SiO2 in non-crystalline form, reaction Si-O + HCl → Si-Cl + H-O of one molecule with one Si-O bond, attack at the Si of one SiO4 unit, 1.61 Å bond taken as typical, leaving O shared by 2 Si with a bridging angle of 158° / PBE0-D3(BJ) on r2SCAN+rVV10 geometries (remark: not checked against measurements; a learned potential made the glass) / reactant complex energy with respect to the isolated molecule and the empty glass: 0.06 eV
non-crystalline SiCN hydrogenated to 39 at.% H (cell formula Si36N22C28H54), reaction Si-CH3 + NH3 → Si-NH2 + CH4 of one molecule with one Si-CH3 bond, scission of a representative 1.87 Å bond, with 2 N and 2 C around the attacked silicon and 3 H and 1 Si around the leaving carbon, whose other bonds lie 107°, 111° and 115° from it / r2SCAN on r2SCAN+rVV10 geometries (remark: not checked against measurements; the glass is a bond-switching model; other bonds change too) / reactant complex energy with respect to the isolated molecule and the empty glass: 1.13 eV
amorphous SiO2 with one OH group to six Si (modelled as Si36O75H6), reaction Si-OH + HCl → Si-Cl + H2O of one molecule with one Si-OH bond, at one 1.62 Å bond picked as typical, with the attacked Si bonded to 4 O, and the leaving O to 1 H and 1 Si at an angle of 114° to the bond / r2SCAN on r2SCAN+rVV10 geometries (remark: not checked against measurements; the glass is a bond-switching model) / reactant complex energy with respect to the isolated molecule and the empty glass: -0.25 eV
Si28B6P4O75 model of BPSG with three B and two P for every 14 Si, reaction P-O + H2O → P-OH + H-O of one molecule with one P-O bond, attack on P with 4 O ligands, at one bond of length 1.57 Å selected for a low TS, leaving O attached to 1 P and 1 Si at 128° relative to the bond / r2SCAN on r2SCAN+rVV10 geometries (remark: not checked against measurements; the glass is a bond-switching model) / reactant complex energy with respect to the isolated molecule and the empty glass: -0.36 eV
porous organosilicate glass (SiCOH) with two methyl groups to three Si (modelled as Si27C18O45H54), reaction Si-O + HCl → Si-Cl + H-O of one molecule with one Si-O bond, at one 1.64 Å bond picked for a low transition state, with the attacked Si bonded to 3 O and 1 C, and the leaving O to 2 Si at an angle of 133° to the bond / PBE0-D3(BJ) on r2SCAN+rVV10 geometries (remark: not checked against measurements; the glass is a bond-switching model) / reactant complex energy with respect to the isolated molecule and the empty glass: -0.41 eV
Si32P4O74 supercell representing PSG with Si/P = 8, reaction Si-O + HF → Si-F + H-O of one molecule with one Si-O bond, attack at the Si of one SiO4 unit, 1.61 Å bond taken as typical, leaving O shared by 2 Si with a bridging angle of 162° / rev-vdW-DF2 on r2SCAN+rVV10 geometries (remark: not checked against measurements; the glass is a bond-switching model) / reactant complex energy with respect to the isolated molecule and the empty glass: -0.65 eV
silicon-rich amorphous SiN:H network in which H makes up 13% of the atoms (Si52N56H16 cell), reaction Si-Si + HF → Si-F + H-Si of one molecule with one Si-Si bond, breaking one 2.6 Å bond picked to give a low-energy transition state, where the target Si bonds to 2 N and 2 Si and the outgoing Si to 1 N and 3 Si, making angles of 109°, 112° and 126° with the bond being broken / rev-vdW-DF2 on r2SCAN+rVV10 geometries (remark: not checked against measurements; the glass is a bond-switching model) / reactant complex energy with respect to the isolated molecule and the empty glass: -0.67 eV
amorphous SiOCN (hydrogen content 11 at.%, cell composition Si40O40N18C10H14), reaction Si-C + HF → Si-F + H-C of one molecule with one Si-C bond, local environment of one typical 1.88 Å bond: 2 O, 1 N and 1 C around the attacked Si, 2 H and 2 Si around the departing C, with angles of 106°, 106° and 129° to the bond at the latter / PBE0-D3(BJ) on r2SCAN+rVV10 geometries (remark: not checked against measurements; the glass is a bond-switching model) / reactant complex energy with respect to the isolated molecule and the empty glass: -0.30 eV
Al2O3 in non-crystalline form, reaction Al-O + H2 → Al-H + H-O of one molecule with one Al-O bond, one scissile bond of 1.72 Å selected for a low-lying transition state, with 4 O around the target Al and 3 Al around the leaving O, whose other bonds are at 127° and 148° to it / r2SCAN+rVV10 (remark: not checked against measurements; a learned potential made the glass; other bonds change too; the search is unsure in glasses with a metal; includes a lasting rearrangement of the glass) / reactant complex energy with respect to the isolated molecule and the empty glass: 0.29 eV
Si32C16O48H32 model of organosilicate glass (SiCOH) in which one bridge in four is CH2, reaction Si-O + HBr → Si-Br + H-O of one molecule with one Si-O bond, attack at the Si of one SiO4 unit, 1.6 Å bond taken as typical, leaving O shared by 2 Si with a bridging angle of 158° / r2SCAN on r2SCAN+rVV10 geometries (remark: not checked against measurements; the glass is a bond-switching model) / reactant complex energy with respect to the isolated molecule and the empty glass: -0.11 eV
amorphous Si40C44H60 (SiC:H, [H] = 42 at.%), reaction Si-H + H2O → Si-OH + H2 of one molecule with one Si-H bond, scissile bond 1.49 Å, one site picked for a low-lying TS, Si reaction center bound to H (1.49 Å), C (1.85 Å), C (1.93 Å) and C (1.97 Å), departing H bound to 1 Si / rev-vdW-DF2 on r2SCAN+rVV10 geometries (remark: not checked against measurements; the glass is a bond-switching model) / reactant complex energy with respect to the isolated molecule and the empty glass: -0.16 eV
amorphous SiBCN (hydrogen content 8 at.%, cell composition Si28B24N54C8H10), reaction Si-C + H2 → Si-H + H-C of one molecule with one Si-C bond, scission of a representative 1.9 Å bond, with 3 N and 1 C around the attacked silicon and 2 B and 2 Si around the leaving carbon, whose other bonds lie 99°, 107° and 119° from it / PBE0-D3(BJ) on r2SCAN+rVV10 geometries (remark: not checked against measurements; the glass is a bond-switching model; this glass's gap and easiest reactions may be those of defects) / reactant complex energy with respect to the isolated molecule and the empty glass: -0.21 eV
Si4O5N2 in non-crystalline form, reaction Si-N + HF → Si-F + H-N of one molecule with one Si-N bond, for one 1.84 Å Si–N linkage singled out for a low-lying reaction product, its attacked Si joined to 3 O and 1 N and its outgoing N bridging 3 Si at 110° and 142° to the linkage / PBE0-D3(BJ) on r2SCAN+rVV10 geometries (remark: not checked against measurements; a learned potential made the glass) / reactant complex energy with respect to the isolated molecule and the empty glass: -0.02 eV
Nb2O5 in non-crystalline form, reaction Nb-O + H2O → Nb-OH + H-O of one molecule with one Nb-O bond, attack at the Nb of one NbO6 unit, 2 Å bond taken as typical, leaving O shared by 2 Nb with a bridging angle of 163° / rev-vdW-DF2 on r2SCAN+rVV10 geometries (remark: not checked against measurements; a learned potential made the glass; other bonds change too; the search is unsure in glasses with a metal) / reactant complex energy with respect to the isolated molecule and the empty glass: -0.71 eV
ZrO2 in non-crystalline form, reaction Zr-O + H2 → Zr-H + H-O of one molecule with one Zr-O bond, single typical site: bond length 2.12 Å, Zr under attack with 7 O neighbors, departing O with 3 Zr neighbors and angles to the bond of 107° and 108° / r2SCAN on r2SCAN+rVV10 geometries (remark: not checked against measurements; a learned potential made the glass; the search is unsure in glasses with a metal) / reactant complex energy with respect to the isolated molecule and the empty glass: 1.36 eV
amorphous hydrogenated silicon with 10 at.% hydrogen content (simulated as H12Si108), reaction Si-Si + HF → Si-F + H-Si of one molecule with one Si-Si bond, single site chosen for low TS energy: bond length 2.49 Å, attacked Si bound to 4 Si, leaving Si bound to 4 Si at 82°, 111° and 132° to the reacting bond / PBE0-D3(BJ) on r2SCAN+rVV10 geometries (remark: not checked against measurements; a learned potential made the glass; some cells of the glass have a lower form) / reactant complex energy with respect to the isolated molecule and the empty glass: -0.15 eV
FSG (SiOF) with 7 at.% F (modeled as Si36F8O68), reaction Si-O + HCl → Si-Cl + H-O of one molecule with one Si-O bond, single reaction site picked for a low TS: breaking bond 1.62 Å, first shell of attacked Si 4 O, first shell of leaving O 2 Si, angle at leaving atom 131° / rev-vdW-DF2 on r2SCAN+rVV10 geometries (remark: not checked against measurements; the glass is a bond-switching model) / reactant complex energy with respect to the isolated molecule and the empty glass: -0.29 eV
amorphous silicon oxycarbide with 9% C and no H (modelled as Si42C10O64), reaction Si-O + H2 → Si-H + H-O of one molecule with one Si-O bond, at one 1.61 Å bond picked as typical, with the attacked Si bonded to 4 O, and the leaving O to 2 Si at an angle of 121° to the bond / rev-vdW-DF2 on r2SCAN+rVV10 geometries (remark: not checked against measurements; the glass is a bond-switching model) / reactant complex energy with respect to the isolated molecule and the empty glass: -0.15 eV
HfSiO4 in non-crystalline form, reaction Si-O + H2O → Si-OH + H-O of one molecule with one Si-O bond, attack at the Si of one SiO4 unit, 1.62 Å bond taken as typical, leaving O shared by 2 Si with a bridging angle of 133° / rev-vdW-DF2 on r2SCAN+rVV10 geometries (remark: not checked against measurements; a learned potential made the glass; the search is unsure in glasses with a metal) / reactant complex energy with respect to the isolated molecule and the empty glass: -0.33 eV
Hf2Si2O5N2 in non-crystalline form, reaction Hf-O + H2O → Hf-OH + H-O of one molecule with one Hf-O bond, attack at Hf bearing 6 O and 1 N, one 2.36 Å bond chosen as representative, leaving O attached to 3 Hf with its other bonds 91° and 124° from it / PBE0-D3(BJ) on r2SCAN+rVV10 geometries (remark: not checked against measurements; a learned potential made the glass; the search is unsure in glasses with a metal) / reactant complex energy with respect to the isolated molecule and the empty glass: -0.26 eV
OSG (SiCOH) with one methyl group per Si atom (modeled as Si22C22O33H66), reaction Si-O + H2 → Si-H + H-O of one molecule with one Si-O bond, a single 1.64 Å bond, picked for its low TS energy, between the attacked Si (bound to 2 O, 2 C) and the leaving O (bound to 2 Si, bond angle 137°) / rev-vdW-DF2 on r2SCAN+rVV10 geometries (remark: not checked against measurements; the glass is a bond-switching model) / reactant complex energy with respect to the isolated molecule and the empty glass: -0.02 eV
Si2N2O in non-crystalline form, reaction Si-N + H2 → Si-H + H-N of one molecule with one Si-N bond, one representative 1.73 Å bond, attacked Si coordinated by 1 O and 3 N, leaving N by 3 Si at 86° and 119° to that bond / rev-vdW-DF2 on r2SCAN+rVV10 geometries (remark: not checked against measurements; a learned potential made the glass) / reactant complex energy with respect to the isolated molecule and the empty glass: 0.88 eV
amorphous GeSe2, reaction Se-Se + HF → Se-F + H-Se of one molecule with one Se-Se bond, at one 2.31 Å bond picked as typical, with the attacked Se bonded to 1 Se and 1 Ge, and the leaving Se to 1 Se and 1 Ge at an angle of 100° to the bond / r2SCAN+rVV10 (remark: not checked against measurements; a learned potential made the glass) / reactant complex energy with respect to the isolated molecule and the empty glass: -0.41 eV
InGaZnO4 in non-crystalline form, reaction Ga-O + H2 → Ga-H + H-O of one molecule with one Ga-O bond, at one 1.86 Å bond picked as typical, with the attacked Ga bonded to 4 O, and the leaving O to 2 Ga, 1 Zn and 1 In at angles of 83°, 98° and 116° to the bond / r2SCAN+rVV10 (remark: not checked against measurements; a learned potential made the glass; the search is unsure in glasses with a metal) / reactant complex energy with respect to the isolated molecule and the empty glass: 0.91 eV
Y2O3 in non-crystalline form, reaction Y-O + H2O → Y-OH + H-O of one molecule with one Y-O bond, at one 2.27 Å bond picked for a low product and as typical, with the attacked Y bonded to 7 O, and the leaving O to 4 Y at angles of 93°, 123° and 133° to the bond / PBE0-D3(BJ) on r2SCAN+rVV10 geometries (remark: not checked against measurements; a learned potential made the glass; other bonds change too; the search is unsure in glasses with a metal) / reactant complex energy with respect to the isolated molecule and the empty glass: 0.36 eV
sp²-bonded a-BN, reaction B-N + NH3 → B-NH2 + H-N of one molecule with one B-N bond, one scissile bond of 1.48 Å selected for a low-lying transition state, with 3 N around the target B and 3 B around the leaving N, whose other bonds are at 102° and 143° to it / rev-vdW-DF2 on r2SCAN+rVV10 geometries (remark: not checked against measurements; the glass is a bond-switching model) / reactant complex energy with respect to the isolated molecule and the empty glass: -1.38 eV
methylated silica glass (SiCOH) with three Si atoms per methyl group (simulation cell Si30C10O55H30), reaction Si-O + NH3 → Si-NH2 + H-O of one molecule with one Si-O bond, attack at the Si of one SiO4 unit, 1.61 Å bond taken as typical, leaving O shared by 2 Si with a bridging angle of 132° / PBE0-D3(BJ) on r2SCAN+rVV10 geometries (remark: not checked against measurements; the glass is a bond-switching model) / reactant complex energy with respect to the isolated molecule and the empty glass: -0.32 eV
hydrogenated amorphous silicon nitride (a-SiN:H, 20 at.% H, Si44N62H26 supercell), reaction Si-N + H2 → Si-H + H-N of one molecule with one Si-N bond, one scissile bond of 1.88 Å selected for a low-lying transition state, with 4 N around the target Si and 3 Si around the leaving N, whose other bonds are at 119° and 129° to it / rev-vdW-DF2 on r2SCAN+rVV10 geometries (remark: not checked against measurements; the glass is a bond-switching model; counted from a lower form of the glass) / reactant complex energy with respect to the isolated molecule and the empty glass: 0.32 eV
amorphous TiO2, reaction Ti-O + H2O → Ti-OH + H-O of one molecule with one Ti-O bond, at one 2.02 Å bond picked as typical, with the attacked Ti bonded to 6 O, and the leaving O to 3 Ti at angles of 101° and 138° to the bond / rev-vdW-DF2 on r2SCAN+rVV10 geometries (remark: not checked against measurements; a learned potential made the glass; other bonds change too; the search is unsure in glasses with a metal) / reactant complex energy with respect to the isolated molecule and the empty glass: 1.03 eV